OH-terminated amorphous Al2O3 (7.2 OH nm⁻²), Si3H8 adsorbed, cell footprint 1.11 nm² by r2SCAN+rVV10 (remark: includes a surface proton's move; one patch of a glass that a learned potential made; the slab has a lower form) => min. d(H···H) between adsorbate and surface 1.88 angstrom
Cu2O(100) with 5.6 bridging OH per nm² (a model of copper's native oxide), carrying the product of O-H* + RuO4 → O-RuO3(OH)*, H2 adsorbed, cell footprint 1.43 nm² by r2SCAN+rVV10 (remark: the precursor's own reaction is doubtful) => min. d(H···H) between adsorbate and surface 2.28 angstrom, Bader charge of the adsorbate 0.00 e